Calculated properties

When Y4GaI5 in C2/m is calculated with r2SCAN+rVV10, the principal EFG component V_zz at the Ga site is -1.10 ×10²¹ V/m², the η of the EFG at Ga is 0.64, the modulus of the gallium nuclear quadrupole coupling e²Qq/h is 4.54 MHz and the max. NQR freq. (Ga) is 2.42 MHz.